scalar-relativistic MP2 predicts that an isolated pair of neutral Si and Pb atoms (lowest electronic state found, relative to the separate atoms) (remark: not checked against measurements; lacks spin-orbit coupling, which matters here) has a V(r = 1 Å) of 138.5 eV, a V(r = 1.1 Å) of 88.57 eV, a V(r = 1.2 Å) of 57.46 eV, a V(r = 1.3 Å) of 37.46 eV, a V(r = 1.4 Å) of 24.23 eV and a V(r = 1.5 Å) of 15.30 eV.

r2SCAN ΔSCF predicts that the O-P pair (O<sub>i</sub>–P<sub>Ge</sub>) in zincblende SiGe [F-43m] (an ordered alloy, charge +1, atom: P with 4 Si at 2.29 to 2.37 Å and 1 O at 2.80 Å, part of the defect) (remark: such values missed their lab check, which had only other elements; one k-point can split like atoms by about 0.3 eV) has a P 2p core-level binding energy shift relative to substitutional P on the Ge site in charge state +1 of -0.22 eV, a P 2p initial-state CLS vs. P_Ge (q = +1) of -0.26 eV and a final-state contribution to the P 2p core-level shift relative to P on the Ge site in charge state +1 of 0.04 eV.

r2SCAN predicts that an O atom (neighbours Ga at 1.83 Å (which has 4 O), In at 2.20 Å (5 O), In at 2.26 Å (6 O), In at 2.42 Å (6 O); 3.34 Å from the defect) at an O vacancy (charge +1; the missing O was bonded to 2 In and 1 Ga; nearest metals In at 2.0 Å, Ga at 2.0 Å, In at 2.1 Å, Ga at 3.3 Å and Zn at 3.5 Å) in InGaZnO<sub>4</sub> (amorphous, quench rate = 3 K/ps) (remark: not checked against measurements; a learned potential made the glass; it may ionize in a larger cell; this form is never the stable one in HSE06) has an A<sub>iso</sub>(¹⁷O) of -49.7 MHz, a smallest-magnitude principal value of the ¹⁷O hyperfine tensor of -40.9 MHz, an intermediate-magnitude principal value of the ¹⁷O hyperfine tensor of -41.2 MHz and a ¹⁷O hyperfine principal value (largest in magnitude) of -67.1 MHz.

a collision-limit estimate on r2SCAN-D4//PBE0-D3(BJ) gives the gas-phase reaction WOF4(thf) → WOF4 + THF (thf: tetrahydrofuran) (remark: not checked against measurements) an upper-limit estimate of log10(k<sub>∞</sub> / s⁻¹) at T = 200 °C of 7.9, an upper-limit estimate of log10(k<sub>∞</sub> / s⁻¹) at T = 300 °C of 9.7 and an upper-limit estimate of log10(k<sub>∞</sub> / s⁻¹) at T = 400 °C of 11.0.